formula, space group, method, result
tetragonal Sc4Rh5In, P4/mmm, r2SCAN, "unscreened intraband plasma energy 2.46 eV; minimum principal-axis bare plasma energy ħω_p,min 2.14 eV; lowest-energy plasmon 11.74 eV; plasmonic quality factor −ε_1/ε_2 at 633 nm 0.34; solar absorptance α_s (opaque) 43 %; daylight transmittance of a 10 nm film 41 %"
tetragonal Ca2CoZnN, P4/mmm, r2SCAN, unscreened intraband plasma energy 3.57 eV; lowest-energy plasmon 8.29 eV; plasmonic quality factor −ε_1/ε_2 at 633 nm 0.33; solar absorptance α_s (opaque) 45 %; daylight transmittance of a 10 nm film 43 %; width of the hyperbolic region 0.00 eV
SrCu3S3, R-3, r2SCAN, "unscreened intraband plasma energy 2.27 eV; minimum principal-axis bare plasma energy ħω_p,min 1.27 eV; lowest-energy plasmon 1.47 eV; extent of the optically clear region above the plasmon energy 0.46 eV; solar absorptance α_s (opaque) 69 %; daylight transmittance of a 10 nm film 87 %"
tetragonal Ba2MgAu3As4, P-4m2, r2SCAN, "unscreened intraband plasma energy 3.75 eV; minimum principal-axis bare plasma energy ħω_p,min 0.97 eV; lowest-energy plasmon 11.93 eV; solar absorptance α_s (opaque) 55 %; daylight transmittance of a 10 nm film 36 %; width of the hyperbolic region 0.38 eV"
hexagonal Mg3RhIn3, P6_3/mmc, r2SCAN, "unscreened intraband plasma energy 5.07 eV; minimum principal-axis bare plasma energy ħω_p,min 4.68 eV; lowest-energy plasmon 12.05 eV; plasmonic quality factor −ε_1/ε_2 at 633 nm 0.49; solar absorptance α_s (opaque) 30 %; daylight transmittance of a 10 nm film 19 %"
hexagonal Mg6PtAu2, P-62m, r2SCAN, "unscreened intraband plasma energy 6.39 eV; minimum principal-axis bare plasma energy ħω_p,min 5.64 eV; lowest-energy plasmon 9.21 eV; plasmonic quality factor −ε_1/ε_2 at 633 nm 1.1; solar absorptance α_s (opaque) 22 %; daylight transmittance of a 10 nm film 26 %"
orthorhombic SrNbO3, Imma, r2SCAN, unscreened intraband plasma energy 4.69 eV; lowest-energy plasmon 2.22 eV; extent of the optically clear region above the plasmon energy 2.75 eV; plasmonic quality factor −ε_1/ε_2 at 633 nm 3.2; solar absorptance α_s (opaque) 37 %; daylight transmittance of a 10 nm film 96 %
orthorhombic Rb2CdGaSb2, Ibam, r2SCAN+rVV10, "unscreened intraband plasma energy 2.47 eV; minimum principal-axis bare plasma energy ħω_p,min 0.09 eV; lowest-energy plasmon 0.79 eV; interband transition threshold 0.77 eV; extent of the optically clear region above the plasmon energy 0.00 eV; solar absorptance α_s (opaque) 62 %"
monoclinic La3Zn2Ga4, C2/m, r2SCAN, "unscreened intraband plasma energy 2.60 eV; minimum principal-axis bare plasma energy ħω_p,min 2.01 eV; lowest-energy plasmon 12.67 eV; solar absorptance α_s (opaque) 49 %; daylight transmittance of a 10 nm film 29 %; width of the hyperbolic region 0.00 eV"
tetragonal Ta5GaSi2, I4/mcm, r2SCAN, "unscreened intraband plasma energy 2.78 eV; minimum principal-axis bare plasma energy ħω_p,min 2.62 eV; lowest-energy plasmon 20.65 eV; solar absorptance α_s (opaque) 44 %; daylight transmittance of a 10 nm film 24 %; width of the hyperbolic region 0.00 eV"
Hf2AlSn, P21/m, r2SCAN, "unscreened intraband plasma energy 3.53 eV; minimum principal-axis bare plasma energy ħω_p,min 2.86 eV; lowest-energy plasmon 16.61 eV; solar absorptance α_s (opaque) 49 %; daylight transmittance of a 10 nm film 26 %; width of the hyperbolic region 0.00 eV"
orthorhombic Sc2Ag2Al, Cmmm, r2SCAN, "unscreened intraband plasma energy 3.89 eV; minimum principal-axis bare plasma energy ħω_p,min 3.03 eV; lowest-energy plasmon 11.53 eV; plasmonic quality factor −ε_1/ε_2 at 633 nm 0.42; solar absorptance α_s (opaque) 37 %; daylight transmittance of a 10 nm film 32 %"